Crystal  Space group  Case  Method  Remark  Zr-91 spin-dipolar hyperfine constant A_dip (A∥ = A_iso + 2A_dip) [MHz]
monoclinic ZrO2  P21/c  Y on Zr's site next to interstitial H, charge -1, spin 1/2, about C1 symmetry, nucleus: Zr with 7 O at 2.05 to 2.29 Å, 5.7 Å from the atom with the most spin  hybrid DFT (HSE06)  hardly checked against measurements for such a metal; this charge is never the stable one; the orbital term is left out, and may be large; the isotropic part lacks core polarization  0.39